{"compound": "C8HKN4O2", "space_group": "P21/c", "method": "r2SCAN+rVV10", "E_f [eV per atom]": -0.2}
{"compound": "orthorhombic Sc3CoP2", "space_group": "Pnma", "method": "r2SCAN meta-GGA", "E_f [eV per atom]": -1.2}